formula, space group, theory, result
CsInSe2, C2/c, HSE06, calculated minimum vertical gap between the valence and conduction bands 2.71 eV
Cu2SiSe3, Cc, HSE06, calculated minimum vertical gap between the valence and conduction bands 1.45 eV
BeCrO4, I-4, HSE06, calculated minimum vertical gap between the valence and conduction bands 4.09 eV
Zn20W6ON24Te, P3, r2SCAN, calculated minimum vertical gap between the valence and conduction bands 2.69 eV
Ba4PoO6, R-3c, HSE06, calculated minimum vertical gap between the valence and conduction bands 3.10 eV; calculated electronic band gap Eg with SOC included 2.70 eV
LiP3H2, Cc, HSE06, calculated minimum vertical gap between the valence and conduction bands 2.96 eV
Hf3TaNi4InSn3, P-42m, HSE06, calculated minimum vertical gap between the valence and conduction bands 0.54 eV; calculated electronic band gap Eg with SOC included 0.49 eV
Tl2WO6, C2/c, HSE06, calculated minimum vertical gap between the valence and conduction bands 1.92 eV; crystallographic density Dx 9.66 g/cm³; E_compound − E_competing phases 50 meV per atom